We ran transition-state theory on HSE06-D3(BJ)//r2SCAN+rVV10 on RuO4 adsorbed on a full inhibitor layer of butanoic acid (bound by nPrCOOH + OH* → C4H7O2* + H2O; 3.4 per nm²), less one molecule per cell, on amorphous SiO2 with 4.1 OH per nm² (1.45 nm² cell) (remark: not checked against measurements; one patch of a glass that a learned potential made; the slab has a lower form; with estimated vibrations) and found that its Arrhenius activation energy Ea,des for desorption of the intact molecule, T = 250 °C is 0.40 eV, its decadic logarithm of the molecular desorption rate constant in s⁻¹ at 150 °C is 10.6, its decadic logarithm of the molecular desorption rate constant in s⁻¹ at 250 °C is 11.6 and its decadic logarithm of the molecular desorption rate constant in s⁻¹ at 350 °C is 12.2.

We ran transition-state theory on r2SCAN+rVV10 on tetrakis(dimethylamido)hafnium adsorbed on a full inhibitor layer of 1,3-dimethylimidazol-2-ylidene (bound by IMe + H* → C5H9N2*; 0.8 per nm²) on amorphous HfO2 with 6.7 OH per nm² (1.19 nm² cell) (remark: not checked against measurements; crowded by its periodic images; one patch of a glass that a learned potential made; with estimated vibrations) and found that its Arrhenius activation energy Ea,des for desorption of the intact molecule, T = 250 °C is 1.96 eV, its log10 of the pre-exponential for desorption of the adsorbed molecule without reaction, in s⁻¹, at 250 °C is 24.7, its decadic logarithm of the molecular desorption rate constant in s⁻¹ at 150 °C is 1.3, its decadic logarithm of the molecular desorption rate constant in s⁻¹ at 250 °C is 5.8 and its decadic logarithm of the molecular desorption rate constant in s⁻¹ at 350 °C is 8.8.

When 1-hexyne adsorbed on W (110), bare (1.13 nm² periodic slab model) is calculated with transition-state theory on optB88-vdW//r2SCAN+rVV10 (remark: not checked against measurements), the Arrhenius activation energy Ea,des for desorption of the intact molecule, T = 250 °C is 4.42 eV, the decadic logarithm of the molecular desorption rate constant in s⁻¹ at 150 °C is -33.3, the decadic logarithm of the molecular desorption rate constant in s⁻¹ at 250 °C is -23.2, the decadic logarithm of the molecular desorption rate constant in s⁻¹ at 350 °C is -16.4 and the decadic logarithm of the molecular desorption rate constant in s⁻¹ at 450 °C is -11.5.

We ran transition-state theory on HSE06-D3(BJ)//r2SCAN+rVV10 on HfCl4 adsorbed on a full inhibitor layer of 1,2,4-triazole (bound by triazole + NH2* → C2H2N3* + NH3; 3.4 per nm²) on amorphous Si3N4 film surface with NH2 and NH site densities of 4.3 and 4.3 nm⁻², respectively (1.16 nm² periodic slab model) (remark: not checked against measurements; one patch of a glass that a learned potential made; the slab has a lower form; with estimated vibrations) and found that its Arrhenius activation energy Ea,des for desorption of the intact molecule, T = 250 °C is 1.59 eV, its decadic logarithm of the molecular desorption rate constant in s⁻¹ at 150 °C is -0.9, its decadic logarithm of the molecular desorption rate constant in s⁻¹ at 250 °C is 2.7 and its decadic logarithm of the molecular desorption rate constant in s⁻¹ at 350 °C is 5.2.

We ran transition-state theory on optB88-vdW//r2SCAN+rVV10 on RuO4 adsorbed on a full inhibitor layer of pyridine (bound by pyridine → pyridine*; 2.5 per nm²) on bare Ru(0001) (1.57 nm² cell) (remark: not checked against measurements; with estimated vibrations) and found that its Arrhenius activation energy Ea,des for desorption of the intact molecule, T = 250 °C is 2.37 eV, its decadic logarithm of the molecular desorption rate constant in s⁻¹ at 150 °C is -10.5, its decadic logarithm of the molecular desorption rate constant in s⁻¹ at 250 °C is -5.1 and its decadic logarithm of the molecular desorption rate constant in s⁻¹ at 350 °C is -1.4.

We ran transition-state theory on optB88-vdW//r2SCAN+rVV10 on 1-octanethiol adsorbed on a-Al2O3 with a surface OH coverage of 7.2 per nm² (2.22 nm² periodic slab model) (remark: not checked against measurements; one patch of a glass that a learned potential made; the slab has a lower form) and found that its Arrhenius activation energy Ea,des for desorption of the intact molecule, T = 250 °C is 1.38 eV, its decadic logarithm of the molecular desorption rate constant in s⁻¹ at 150 °C is 3.1, its decadic logarithm of the molecular desorption rate constant in s⁻¹ at 250 °C is 6.2, its decadic logarithm of the molecular desorption rate constant in s⁻¹ at 350 °C is 8.3 and its decadic logarithm of the molecular desorption rate constant in s⁻¹ at 450 °C is 9.8.